DFT results

the hcp Ru (314̄1) twin boundary was studied in LAK + Landauer transport (remark: the same calculation in r2SCAN missed its lab check), where its specific resistance equals 0.828 fΩ m², its mean electron reflection probability equals 55.2 % and its Landauer conductance per area equals 0.6662 ×10¹⁵ S/m². aqueous [Sn(C6H5N3)(H2O)3]²⁺ (seesaw, singlet, ligand bound by 1 ring N, protonated at ring N; ligand, in any protonation state: benzotriazole) was studied in B3LYP-D4/C-PCM with 12 explicit outer waters, where its mean bond length from Sn to the ligand's ring N equals 2.344 Å, its mean bond length from Sn to water equals 2.360 Å, its number of hydrogen bonds donated to the outer waters equals 7 and its number of hydrogen bonds accepted from the outer waters equals 2. Within DD-r2SCAN, a N-for-O substitution next to an O monovacancy in corundum (Al₂O₃) (in its lowest form at each charge) (remark: the supercell may bias an open shell's anisotropy; not checked against measurements) is found to have a lowest principal value of the elastic dipole (positive if it expands the crystal) (charge 0) of 2.1 eV, a middle principal value of the elastic dipole (positive if it expands the crystal) (charge 0) of 4.6 eV and a highest principal value of the elastic dipole (positive if it expands the crystal) (charge 0) of 6.6 eV. Within binary-encounter-Bethe (BEB) theory on Hartree-Fock orbitals with an ωB97M-V threshold, gaseous GeCl2(PH3) (name: dichloro(phosphine)germanium) (remark: not checked against measurements) is found to have an electron-impact ionization rate coefficient (Maxwellian electrons, kT = 2 eV) of 4.6e-16 m³/s, an electron-impact ionization rate coefficient (Maxwellian electrons, kT = 3 eV) of 3.6e-15 m³/s, an electron-impact ionization rate coefficient (Maxwellian electrons, kT = 5 eV) of 2.3e-14 m³/s and an electron-impact ionization rate coefficient (Maxwellian electrons, kT = 10 eV) of 1.1e-13 m³/s. Within B2GP-PLYP-D3(BJ)//ωB97X-D3(BJ), gaseous In(EtCp)Me (name: (ethylcyclopentadienyl)(methyl)indium) (remark: not checked against measurements) is found to have a vertical ionization energy of 6.26 eV, an adiabatic ionization energy of 5.69 eV, a vertical electron affinity of 1.09 eV, an adiabatic electron affinity (the anion is rearranged) of 1.80 eV and an anion vertical detachment energy (the anion is rearranged) of 2.43 eV. Within harmonic transition-state theory on r2SCAN+rVV10//rev-vdW-DF2, the ring opening of adsorbed cyclo[BBB] to adsorbed BBB on Ir(211) (remark: the same calculation in rev-vdW-DF2 missed its lab check on barriers; no saddle, as the path falls straight to the products) is found to have a log10 of the forward rate constant in s⁻¹ (200 °C) of 13.0, a log10 of the forward rate constant in s⁻¹ (300 °C) of 13.1, a log10 of the forward rate constant in s⁻¹ (400 °C) of 13.1 and a log10 of the backward rate constant in s⁻¹ (300 °C) of 6.4. Within rev-vdW-DF2, the band of the symmetric N-H stretch of weakly hydrogen-bonded NH2 bonded to Si (the higher in wavenumber of 2 such; 3 modes per cell) at the reacting site before the step N-H* + HfCl4 → N-HfCl3* + HCl on α-cristobalite SiO₂(101) with a surface NH₂ density of 4.9 nm⁻² (1.6 nm² cell) (remark: one of several forms of this termination) is found to have a mean length of the stretching bonds of 1.026 Å. Within r2SCAN+rVV10, tetragonal (P42/nmc) Hf0.5Zr0.5O2 with La on 6.25% of the cation sites and Ta on 6.25% of the cation sites (clamped to the polar phase's (001) plane at 0% biaxial strain, in its own lowest orientation, one quasi-random Hf14Zr14La2Ta2O64 cell) (remark: the tetragonal cell is distorted, and is tetragonal only on average) is found to have a mean Bader charge of La of 2.16 e, a mean Bader charge of Hf of 2.73 e, a mean Bader charge of Zr of 2.69 e, a mean Bader charge of Ta of 3.01 e and a mean Bader charge of O of -1.35 e. Within r2SCAN with a full core hole, a hydroxyl's O at interstitial H (charge +1) in amorphous In-Ga-Zn oxide (In:Ga:Zn = 3:1:2) (remark: such values missed their lab check; a learned potential made the glass; some sites include a lasting rearrangement of the glass) is found to have a shift of the onset of the O K-edge absorption (relative to the same atom without the defect, mean over 16 sites) of 1.90 eV, a shift of the onset of the O K-edge absorption (relative to the same atom without the defect, lowest of 16 sites) of 0.89 eV, a shift of the onset of the O K-edge absorption (relative to the same atom without the defect, highest of 16 sites) of 2.41 eV, a scatter (1σ) of the shift of the onset of the O K-edge absorption (over 16 sites) of 0.37 eV, a shift of the onset of the O K-edge absorption (relative to the same atom without the defect, mean over the 6 sites where it's bonded to 2 In and 1 Zn) of 1.85 eV and a shift of the onset of the O K-edge absorption (relative to the same atom without the defect, mean over the 3 sites where it's bonded to 3 In) of 2.29 eV. gaseous CHF2Cl (name: chlorodifluoromethane) was studied in binary-encounter-Bethe (BEB) theory on Hartree-Fock orbitals with an ωB97M-V threshold (remark: not checked against measurements), where its electron-impact ionization rate coefficient (Maxwellian electrons, kT = 2 eV) equals 4.5e-17 m³/s, its electron-impact ionization rate coefficient (Maxwellian electrons, kT = 3 eV) equals 5.5e-16 m³/s, its electron-impact ionization rate coefficient (Maxwellian electrons, kT = 5 eV) equals 4.9e-15 m³/s and its electron-impact ionization rate coefficient (Maxwellian electrons, kT = 10 eV) equals 3.3e-14 m³/s. the second intermediate in the aqueous cleavage of the Si-Si bond of SiH3-SiH3 (a cluster model of silicon) by HF2⁻ (3 further explicit waters, etchant at 1 mol/L, associative path; at this point: with the bond broken and a new group on the center) was studied in ωB97M-V/SMD//B3LYP-D4, where its intrinsic atomic orbital charge on the central Si equals 1.06 e, its intrinsic atomic orbital charge on the leaving Si equals -0.28 e and its Si-F Wiberg bond order (new bond) equals 0.55. Within r2SCAN on r2SCAN+rVV10 geometries, reacted Hf(OMe)4 (inserted into a surface Ge-Si bond) on Si₀.₅Ge₀.₅(100)-(2×1) slab whose dimer atoms each carry one H (coverage 0.82 per nm²) (remark: one random arrangement of the alloy; other products may be lower) is found to have a shift of the vacuum level by the adsorbate (relative to the adsorbate-free surface) of -0.74 eV. N2H4 adsorbed on a free sheet of graphene (coverage 0.77 per nm², intact) was studied in rev-vdW-DF2//r2SCAN+rVV10, where its adsorption energy (negative if bound) equals -0.21 eV. Within PBEsol, the Σ3 (112)[1-10] symmetric tilt grain boundary in bcc Mo (pulled along its normal at 0 K with the lateral lattice held, 20-site bicrystal 2.7 Å across at its narrowest with boundaries 13 Å apart) (remark: not checked against measurements; too small to tell from the scatter between runs) is found to have a change in the ideal tensile strength from the perfect crystal's (that being pulled the same way in its smallest cell) of -6.0 %. Within r2SCAN+rVV10, polar orthorhombic (Pca21) ZrO2 with Y on 6.25% of the cation sites and compensating vacancies on 1.56% of the O sites (stress-free, one quasi-random Zr30Y2O63 cell, single domain, axis 1 the long one and 3 along the polarization as counted from fluorite) (remark: not checked against measurements) is found to have a piezoelectric constant e33 of -1.52 C/m², a piezoelectric constant e31 of -1.26 C/m², a piezoelectric constant e32 of -1.79 C/m², a piezoelectric constant e15 of -0.18 C/m² and a piezoelectric constant e24 of 0.71 C/m². Within rev-vdW-DF2, the reaction TiCl4* → TiCl3* + Cl* on Si-terminated C54-TiSi2(111) precovered with 5.9 Cl per nm² (1.36 nm² cell) (remark: this method missed its lab check on clean surfaces' barriers; the surface itself rearranges) is found to have an energy of the transition state relative to the gas-phase reactant of -0.02 eV and an energy of the transition state less that on the clean surface, both relative to the gas of 0.50 eV. Within a collision-limit estimate on CCSD(T)//PBE0-D3(BJ), the gas-phase reaction Zn(iBu)2 → Zn(iBu) + iBu (remark: not checked against measurements) is found to have a log10 of an upper bound on the high-pressure rate constant in s⁻¹ (200 °C) of -13.1, a log10 of an upper bound on the high-pressure rate constant in s⁻¹ (300 °C) of -7.2 and a log10 of an upper bound on the high-pressure rate constant in s⁻¹ (400 °C) of -3.0. The reaction [C5H14NSi]* + Ru(EtCp)2 → EtCp* + [C5H14NSi]Ru(EtCp)* (Ru(EtCp)2 = bis(ethylcyclopentadienyl)ruthenium) at a full inhibitor layer of (dimethylamino)trimethylsilane (bound by SiMe3(NMe2) → SiC5H14N* + ½ H2; 2.0 per nm²), less one molecule per cell, on bare Co(0001) slab (1.47 nm² cell) was studied in rev-vdW-DF2//r2SCAN+rVV10 (remark: not checked against measurements; from a constrained structure, not a true saddle), where its transition-state energy (relative to the separated reactants) equals 2.92 eV and its activation barrier (from the adsorbed state) equals 4.05 eV. Within harmonic transition-state theory on RPBE//rev-vdW-DF2, *Al(C₂H₅)₃Br → *Al(C₂H₅)₃ + *Br on the Al/Sc-terminated Al₃Sc(111) facet (remark: no saddle was found on the path) is found to have a log10 of the forward rate constant in s⁻¹ (200 °C) of 12.2, a log10 of the forward rate constant in s⁻¹ (300 °C) of 12.4, a log10 of the forward rate constant in s⁻¹ (400 °C) of 12.5 and a log10 of the backward rate constant in s⁻¹ (300 °C, per site at unit coverages) of 11.3. Within r2SCAN+rVV10, Pd/1T-TiS₂ monolayer with one upper-face S monovacancy (one Pd atom, no substrate) (where it lands from above) is found to have a Bader charge of Pd of -0.47 e, a Hirshfeld moment of Pd of 0.00 μB, a net spin moment of 0 μB and a shortest Pd-Ti distance of 2.56 Å. Within ωB97M-V//r2SCAN+rVV10, the reaction AsH3 → AsH2* + H* (opening one of the surface's Si-Si bonds) on Si(100)-(2×1), with one H on each dimer atom (1.18 nm² cell) (remark: not checked against measurements) is found to have a reaction energy (from the separated reactants to the adsorbed products) of -0.53 eV. the gas-phase reaction SiMe3(NHMe) → SiMe3 + NHMe was studied in ωB97M-V//PBE0-D3(BJ) (remark: not checked against measurements), where its bond dissociation enthalpy at 298 K equals 429.8 kJ/mol, its Gibbs energy of reaction at 298 K and 1 bar equals 380 kJ/mol, its Gibbs energy of reaction at 500 K and 1 bar equals 345 kJ/mol and its Gibbs energy of reaction at 700 K and 1 bar equals 310 kJ/mol. the gas-phase reaction InH2(CF3) → InH(CF3) + H was studied in ωB97M-V//PBE0-D3(BJ) (remark: not checked against measurements), where its bond dissociation enthalpy at 298 K equals 300.7 kJ/mol, its Gibbs energy of reaction at 298 K and 1 bar equals 267 kJ/mol, its Gibbs energy of reaction at 500 K and 1 bar equals 244 kJ/mol and its Gibbs energy of reaction at 700 K and 1 bar equals 221 kJ/mol. Within r2SCAN with HSE06 band edges, As on Sc's site in ScAl7N8 in Cm (an ordered alloy, in the growth that favours it most, with chemical potentials relative to the elements of 0 eV for As and -3.33 eV for Sc) (remark: the host itself is unstable; the chemical potentials are unsure; an unsure finite-size correction; not checked against measurements) is found to have a formation energy with Fermi level at valence band top (charge -3) of 18.34 eV and a formation energy with Fermi level at valence band top (charge -4) of 23.96 eV.